{"compound": "FeCo2BeSi2(010) slab", "space_group": "Cmmm", "method": "DFT-r2SCAN", "E_vac − E_F [eV]": 4.94}
{"compound": "Mg3Al2O6", "space_group": "R-3m", "method": "DFT-r2SCAN", "density [g/cc]": 3.36, "energy relative to the most stable decomposition products [meV per atom]": 109, "cohesive energy E_c [eV atom⁻¹]": 5.71}
{"compound": "TlI-type SnS", "system": "point defect H_{i}", "method": "r2SCAN+rVV10, against HSE06's band edges", "formation energy of interstitial H⁺ with the Fermi level at the valence band maximum [eV]": 1.21}
{"compound": "Cs2Rb3Na2Ag8V5O20", "space_group": "I222", "method": "r2SCAN+rVV10", "density [g/cc]": 5.26, "energy relative to the most stable decomposition products [meV per atom]": 26, "cohesive energy E_c [eV atom⁻¹]": 4.62}
{"compound": "NiCu2Au5", "space_group": "P4/mmm", "method": "DFT-r2SCAN", "volume [A^3/atom]": 15.2}
{"compound": "BeAl2SnP4", "space_group": "I-4", "method": "DFT-HSE06", "calculated VBM–CBM gap [eV]": 1.91}
{"compound": "TiSn7O16", "space_group": "Immm", "method": "DFT-r2SCAN", "bulk modulus [GPa]": 210}
{"compound": "Ag8CuV7F48", "space_group": "C2/m", "method": "DFT-HSE06", "calculated VBM–CBM gap [eV]": 0.00}
{"compound": "MnPd2(013) slab", "space_group": "Pnma", "method": "RPBE", "remark": "on (013), nearest to Mn and Pd", "DFT-RPBE energy of side-by-side CO2 dissociation products [eV]": -0.61}
{"compound": "Sc2InGe2(210) slab", "space_group": "P4/mbm", "method": "DFT-r2SCAN", "E_vac − E_F [eV]": 4.14}
{"compound": "Nb4C3Bi2(0001) slab", "space_group": "P-3m1", "method": "DFT-r2SCAN", "E_vac − E_F [eV]": 3.81}
{"compound": "LiTiSiO4", "space_group": "Cmcm", "method": "DFT-HSE06", "volume [A^3/atom]": 10.0}
{"compound": "Sc2Ge2O7", "space_group": "P4_12_12", "method": "DFT-HSE06", "calculated min. direct gap [eV]": 5.93, "bandgap calculated with spin–orbit coupling (SOC) [eV]": 5.93}
{"compound": "YFe11B", "space_group": "P4/nmm", "method": "DFT-r2SCAN", "bulk modulus [GPa]": 140}
{"compound": "Li2PbTeO6(11-20) slab", "space_group": "R3", "method": "HSE06, as a correction to r2SCAN+rVV10", "ionization energy I from DFT-HSE06 [eV]": 9.08, "electron affinity (EA) from the HSE06 hybrid functional [eV]": 6.54}
{"compound": "Ga2Al4O9", "space_group": "P-3c1", "method": "DD-r2SCANH with spin-orbit coupling", "calculated VBM–CBM gap [eV]": 8.38}